At the rev-vdW-DF2 level, NiO in P4/nmm (lattice parameters set to SnO values) shows an average nearest-neighbour interatomic distance of 1.923 angstrom and an average distance from the Ni site to its 4 nearest neighbors of 1.923 angstrom.

According to r²SCAN, ZnTiO3 in Pm-3m (lattice parameters set to CdTiO3 values) has an average nearest-neighbour interatomic distance of 2.085 angstrom and an average distance from the Zn site to its 12 nearest neighbors of 2.723 angstrom.

According to GGA-PBEsol, CdZnO2 in P3m1 (lattice parameters set to MgZnO2 values) has an average nearest-neighbour interatomic distance of 1.925 angstrom and an average distance from the Cd site to its 4 nearest neighbors of 2.064 angstrom.

According to rev-vdW-DF2, TiSe2 in P-3m1 (lattice parameters set to HfSe2 values) has an average nearest-neighbour interatomic distance of 2.609 angstrom and an average distance from the Ti site to its 6 nearest neighbors of 2.609 angstrom.

According to GGA-PBE, delta′-LiAl3 (shear strain of +6.75% between the [001] and [110] directions) has an average nearest-neighbour interatomic distance of 2.782 angstrom, a minimum distance from Al to its nearest neighbors of 2.782 angstrom and a d_max from Al to its first coordination shell of 2.918 angstrom.

At the GGA-PBEsol level, KTlCr2F6 in Fm-3m (+3% biaxial strain in the (001) plane, other dimensions held) shows an average nearest-neighbour interatomic distance of 2.275 angstrom, a minimum distance from K to its nearest neighbors of 2.974 angstrom and a d_max from K to its first coordination shell of 3.024 angstrom.

At the GGA-PBEsol level, a 2D slab of GeSb2S4 shows an average nearest-neighbour interatomic distance of 2.631 angstrom, an out-of-plane distance between the outermost atoms of 9.805 angstrom, an a-axis lattice constant of 3.799 angstrom and an average S-site bond length (first coordination sphere) of 2.745 angstrom.

At the PBE+D3(BJ) level, WMo2ReS8 in P3m1 (shear strain of +4.5% between the [1-100] and [11-20] directions) shows an average nearest-neighbour interatomic distance of 2.385 angstrom, a minimum distance from S to its nearest neighbors of 2.380 angstrom and a d_max from S to its first coordination shell of 2.424 angstrom.

At the GGA-PBE level, RuAl2 in I4/mmm (+2% [100] uniaxial strain, lateral dimensions fixed) shows an average nearest-neighbour interatomic distance of 2.625 angstrom, a minimum distance from Ru to its nearest neighbors of 2.625 angstrom and a d_max from Ru to its first coordination shell of 3.213 angstrom.

At the GGA-PBEsol level, GaAs in P6_3mc (lattice parameters set to InAs values) shows an average nearest-neighbour interatomic distance of 2.628 angstrom and an average distance from the Ga site to its 4 nearest neighbors of 2.632 angstrom.

According to PBE+D3(BJ), In2SeS in P-6m2 (ε_biax = +1.5% in the (0001) plane, all other strains zero) has an average nearest-neighbour interatomic distance of 2.613 angstrom, a minimum distance from S to its nearest neighbors of 2.569 angstrom and a d_max from S to its first coordination shell of 2.569 angstrom.

According to GGA-PBE, Zr3Mn in Cmmm (lattice parameters set to Ti3Mn values) has an average nearest-neighbour interatomic distance of 2.510 angstrom and an average Zr-site bond length (first coordination sphere) of 2.881 angstrom.

At the GGA-PBE level, a 2D slab of WVS2Te2 (biaxial strain ε∥ = +1.5%) shows an average nearest-neighbour interatomic distance of 2.498 angstrom, an out-of-plane distance between the outermost atoms of 3.247 angstrom, a minimum distance from W to its nearest neighbors of 2.403 angstrom and a d_max from W to its first coordination shell of 2.423 angstrom.

According to GGA-PBE, MgZr2O5 in Cmcm (lattice parameters set to MgTi2O5 values) has an average nearest-neighbour interatomic distance of 1.931 angstrom and an average distance from the Zr site to its 6 nearest neighbors of 2.034 angstrom.

According to PBE+D3(BJ), Nb3VSe8 in P3m1 (shear strain of +2.25% between the [0001] and [1-100] directions) has an average nearest-neighbour interatomic distance of 2.563 angstrom, a minimum distance from Se to its nearest neighbors of 2.490 angstrom and a d_max from Se to its first coordination shell of 2.595 angstrom.

At the PBE+D3(BJ) level, Sb2AlP2As in Cm (lattice parameters set to Sb2GaP2As values) shows an average nearest-neighbour interatomic distance of 2.475 angstrom and an average distance from the Al site to its 4 nearest neighbors of 2.381 angstrom.

According to GGA-PBE, Ga2Al2NP3 in Pm (shear strain of +3% between the [010] and [001] directions) has an average nearest-neighbour interatomic distance of 2.159 angstrom, a minimum distance from Al to its nearest neighbors of 1.950 angstrom and a d_max from Al to its first coordination shell of 2.308 angstrom.

At the r²SCAN level, TiCd in P4/nmm (lattice parameters set to TiAg values) shows an average nearest-neighbour interatomic distance of 2.837 angstrom and an average distance from the Cd site to its 12 nearest neighbors of 2.925 angstrom.

At the r²SCAN level, PbGa2H2 in P-3m1 (remark: doubtful) shows an average nearest-neighbour interatomic distance of 1.860 angstrom and a c of 4.734 angstrom.

According to GGA-PBEsol, TiNbCo4Al2 in Pmm2 (+2% uniaxial strain along [001], other dimensions held) has an average nearest-neighbour interatomic distance of 2.492 angstrom, a minimum distance from Ti to its nearest neighbors of 2.396 angstrom and a d_max from Ti to its first coordination shell of 2.783 angstrom.

At the r²SCAN level, a 2D slab of MoSTe shows an average nearest-neighbour interatomic distance of 2.527 angstrom, an out-of-plane distance between the outermost atoms of 3.422 angstrom, an a-axis lattice constant of 3.342 angstrom and an average distance from the Mo site to its 3 nearest neighbors of 2.407 angstrom.

At the GGA-PBEsol level, WNi in P4/mmm (ε_biax = -3.6% in the (001) plane, all other strains zero) shows an average nearest-neighbour interatomic distance of 2.556 angstrom, a minimum distance from W to its nearest neighbors of 2.556 angstrom and a d_max from W to its first coordination shell of 2.582 angstrom.

At the GGA-PBE level, Pt3PdSi4 in Pm (ε_biax = -2.4% in the (001) plane, all other strains zero) shows an average nearest-neighbour interatomic distance of 2.422 angstrom, a minimum distance from Pd to its nearest neighbors of 2.422 angstrom and a d_max from Pd to its first coordination shell of 2.881 angstrom.

According to GGA-PBE, Li4Au2SnPb in R3m (on the lattice of Li4Au2GaPb) has an average nearest-neighbour interatomic distance of 2.774 angstrom and an average distance from the Sn site to its 8 nearest neighbors of 2.784 angstrom.